DFT results

crystal & space group & case & theory & formation energy with Fermi level in mid gap [eV] \\
\hline
monoclinic ClHg2P3 & C2/c & S dopant on a Cl site, Δμ at the growth limit of lowest defect ΔH_f & r2SCAN with HSE06 band edges & 0.70 \\
CaSc2O4 & Cmcm & Sc on Ca's site, in the growth that favours it most & r2SCAN with HSE06 band edges & -1.62 \\
monoclinic K6O7Si2 & P2_1/c & F dopant on an O site, Wyckoff position 4e (0.01, 0.21, 0.43), at the chemical potential limit most favorable to the defect & r2SCAN with HSE06 band edges & 0.29 \\
monoclinic C10Cl8 (octachloronaphthalene) & P2_1/c & F dopant on a Cl site, 4e site (0.25, 0.57, 0.26), in equilibrium with the decomposition products of the host & r2SCAN+rVV10 with HSE06 band edges & 0.40 \\